{"compound": "clean Cu(111) surface", "system": "reaction [C6H6N]* + TiBr4 → Br* + [C6H6N]TiBr3 at a full inhibitor layer of aniline (bound by aniline → C6H6N* + ½ H2; 5.4 per nm²), at a gas pressure of 10 Pa, in a 1.48 nm² simulation cell", "method": "transition-state theory on rev-vdW-DF2//r²SCAN+rVV10", "remark": "not checked against measurements; a lower path may exist; from a constrained structure, not a true saddle; the final products' energy is unknown; with estimated vibrations", "log10 of the net rate per site in s⁻¹ at 250 °C, ignoring competing reactions": -56.0, "log10 of the net rate per site in s⁻¹ at 400 °C, ignoring competing reactions": -43.6, "log10 of the net rate per site in s⁻¹ at 550 °C, ignoring competing reactions": -35.7}
{"compound": "bare C54-phase TiSi2(001)", "system": "reaction Ru(C6H6)(chd) → C12H13Ru* + H* (by C-H scission; Ru(C6H6)(chd) = (benzene)(1,3-cyclohexadiene)ruthenium), 1.57 nm² surface unit cell", "method": "RPBE//r²SCAN+rVV10", "remark": "r2SCAN+rVV10 missed its lab check on barriers; a higher saddle may lie on the way; the slab has a lower form", "E_TS − E(separated reactants) [eV]": -0.63}